{"formula": "Ir2PdNiSi2Ge2", "sg": "Pm", "xc": "PBEsol", "mean interatomic distance between silicon and its 8 nearest neighbouring atoms [angstrom]": 2.565, "mean interatomic distance between germanium and its 8 nearest neighbouring atoms [angstrom]": 2.569}